Formula & Space group & System & Functional & Remark & Result \\
\hline
tetragonal Ir3Pt (110) surface & P4/mmm & 5.8 Å thick & PBEsol & - & density of states within about 0.2 eV of the Fermi level 1.293 states/eV per atom \\
Cu3AsS4 & Pmn21 & Ni substituting for Cu (site 1 of 2), 1 in 12 & HSE06 & - & substitution energy 1.08 eV \\
V2Se & P4/nmm & sheet, 1 layer & rVV10 & - & calculated band gap 0.00 eV \\
Hf3Ti4CN6 & R3m & Sn substituting for Ti (site 3 of 4), 25% Sn & HSE03 & - & density of states within about 0.4 eV of the Fermi level 0.215 states/eV per atom \\
HgZn3Se4 & P3m1 & (11-20) surface, 8.1 Å film & HISS & - & calculated band gap 2.75 eV \\
rhombohedral Pt3Zn2 (10-11) surface & R-3m & 9.7 Å thick & r2SCAN+SOC & - & density of states within about 0.2 eV of the Fermi level 0.531 states/eV per atom \\
tetragonal Sr2PdIn2Sn4 & I4/mmm & point defect La(Sr), 1/8 substitution & r2SCAN+SOC & - & substitution energy -0.52 eV \\
Ca2Pt4GaSi3 & C222 & In substituting for Si (5-fold site), 1 in 9 & PBEsol & - & lattice constant a 6.319 Å; lattice constant b 5.706 Å; lattice constant c 9.897 Å; mean distance from the doped site to its 5 nearest neighbours 2.685 Å; change in volume per atom 2.402 % \\
orthorhombic Zr3AlN (110) surface & Cmcm & 9.6 Å thick & HSE06 & doubtful: it includes the strain energy of another functional's geometry & surface energy 2.22 J/m2 \\
ordered Hf0.8Ti0.2S0.2Se1.8 & - & point defect Ti(Hf)^0 (site 2 of 4) in a sheet, cell size N_atoms = 30 & r²SCAN & - & electron affinity 5.28 eV \\
hexagonal CrGe (10-10) surface & P6/mmm & 10.0 Å thick & r²SCAN & - & calculated band gap 0.00 eV \\
monoclinic Ba2SrPd9 & C2/m & point defect Ba(i)^0, 36-atom supercell, referenced to the pure elements & HSE06 & doubtful: it includes the strain energy of another functional's geometry & formation energy 1.19 eV \\
D019 Ti3Al & - & point defect Na(Ti), 1/18 substitution & r²SCAN & doubtful: the moment doesn't fit the electron count, so bands are partly filled on this k-mesh & calculated gap between filled and empty levels 0.000 eV \\
hexagonal Hf5CuSb3 & P6_3/mcm & - & r2SCAN+D3(BJ)-ATM & - & density of states within about 0.4 eV of the Fermi level 0.505 states/eV per atom \\
monoclinic Cs2CaCd2S4 & C2/m & point defect Cu(i)^0, 36-atom supercell, referenced to the pure elements & PBEsol & doubtful: it relaxed to a cell whose proportions differ from the given one's by over 8% & formation energy 1.94 eV \\
tetragonal Gd2CoAl4Ge2 (101) surface & I4/mmm & 8.0 Å thick & r²SCAN & - & surface energy 1.49 J/m2 \\